cubic TiMo (space group Pm-3m) / PBEsol / D(E) averaged from about 0.4 eV below to about 0.4 eV above EF 1.445 states/eV per atom
hexagonal germanium carbide (space group P6_3/mmc), two-dimensional crystal, 5L / rSCAN / ionization energy 5.17 eV
orthorhombic WMo(0 1 0) surface (space group Cmmm), t_film = 13.4 Å / PET-OMAD-S (machine-learned potential) / surface energy per unit area 3.24 J/m2
Ba2LaCu2TlO7 (space group Pmm2), neutral Cu vacancy, 26-atom cell / PBEsol / average outward relaxation of the first-neighbor shell around the defect 0.130 angstrom / maximum displacement of a host atom from its unrelaxed position 0.188 angstrom
rhombohedral Sb2STe2 (space group R3m), two-dimensional crystal, 1-layer / HSE06@PBE (remark: doubtful) / conduction band minimum below the vacuum level 4.60 eV
hexagonal MnRu3 (space group P6_3/mmc) / PBEsol / a-axis lattice constant 5.294 angstrom / c 4.163 angstrom
B2 cobalt aluminide(1 1 0) surface (space group Pm-3m), t_film = 12.0 Å / revPBE / D(E) averaged from about 0.2 eV below to about 0.2 eV above EF 0.501 states/eV per atom
rhombohedral GaAlPSb(11-20) surface (space group R3m), t_film = 6.3 Å / LDA / ionization energy 5.11 eV
CoNiSi4 (space group P4/mmm), (101) surface, 9.2 Å film / PBEsol / electron work function 5.07 eV
Sr2CuO4 (space group I4/mmm), N substituting for O (next to 1 Cu), 1 in 20 / PBE / ΔE_sub 4.47 eV
tetragonal Fe2PtPd(1 1 0) surface (space group P4/mmm), t_film = 5.8 Å / PET-OMat-S (machine-learned potential) / surface energy per unit area 2.01 J/m2
tetragonal zirconia (space group P4_2/nmc), scandium atom occupying a zirconium lattice site, site fraction 1/8 / r2SCAN+rVV10 / calculated largest spacing between adjacent energy levels near the Fermi level 4.375 eV / calculated occupied-unoccupied gap 0.000 eV; vs measured: undoped ZrO2 (tetragonal, P42/nmc): band gap 5.8 eV
monoclinic Pt2GeSi (space group P2_1/m) / PBE / D(E) averaged from about 0.2 eV below to about 0.2 eV above EF 0.243 states/eV per atom
rhombohedral Mg2TiGeO6 (space group R3), neutral germanium interstitial, pure-element reservoirs, 40-atom supercell / BLYP (remark: doubtful: it includes the strain energy of another functional's geometry) / energy of formation 6.82 eV
C15 ZrZn2 (space group Fd-3m), yttrium atom occupying a zirconium lattice site, site fraction 1/8 / LDA / D(E) averaged from about 0.4 eV below to about 0.4 eV above EF 0.950 states/eV per atom
monoclinic TiNbAl6(0 1 0) surface (space group C2/m), t_film = 7.7 Å / r2SCAN / calculated bandgap energy 0.00 eV
monoclinic WMo2AlN4 (space group Cm) / r2SCAN+SOC / D(E) averaged from about 0.2 eV below to about 0.2 eV above EF 0.353 states/eV per atom
germanium / revTPSS / D(E) averaged from about 0.4 eV below to about 0.4 eV above EF 0.037 states/eV per atom
tetragonal Co2HfSi2 (space group I4/mmm), neutral missing silicon atom, (001) biaxial strain ε = -1.5% (indexed on the ordered crystal's axes), 25 atoms per cell / PBE / average outward relaxation of the first-neighbor shell around the defect -0.149 angstrom / maximum displacement of a host atom from its unrelaxed position 0.197 angstrom
gallium phosphide(1 1 0) surface, t_film = 7.7 Å / PBE / conduction band minimum below the vacuum level 4.08 eV; vs measured: electron affinity 3.45 eV (single crystal, (110) face, cleaved surface, approximate preliminary value, photoemission)
cubic Mg4AgAu3 (space group Im-3m) / SevenNet-l3i5 (machine-learned potential) / cell volume per atom 18.2 Å³ per atom
orthorhombic ScAlN2 (space group Cmmm), neutral missing nitrogen atom (next to 2 Al and 4 Sc), biaxial ε∥ = +1.6% in (110) ({100} in cubic indices), 32 atoms/cell, μi from the pure elements / r2SCAN+rVV10 (remark: doubtful: it includes the strain energy of another functional's geometry) / energy of formation 4.37 eV
InP, (110) film, about 12 Å thick, with As for the outermost P / HSE06@PBE / conduction band minimum below the vacuum level 3.65 eV
orthorhombic cesium lead chloride (space group Pnma) / LDA / calculated bandgap energy 2.96 eV